{"formula": "Nb1 Ru1 Ta1", "sg": "Fmm2, no. 42", "xc": "MACE-MPA-0 (machine-learned potential)", "K0 [GPa]": 248}
{"formula": "Cl6 Fr2 Na1 Tl1", "sg": "Fm-3m, no. 225", "case": "neutral Na_Tl center, 40-atom cell, from the pure elements", "xc": "r²SCAN", "remark": "doubtful: the cell's symmetry or starting geometry may have kept it from a lower structure", "ΔEf [eV]": 1.84}
{"formula": "Al1 In1 O3", "sg": "Pnma, no. 62", "case": "(100) facet, 7.9 Å film", "xc": "r²SCAN", "γ_surf [J/m2]": 1.64}
{"formula": "Ge1 Si2", "sg": "P6_3/mmc, no. 194", "case": "neutral v_Si center (next to 4 Si), 36-atom cell", "xc": "r²SCAN", "mean radial displacement of the defect's first coordination shell (positive outward) [Å]": -0.245, "largest displacement of a host atom [Å]": 0.577}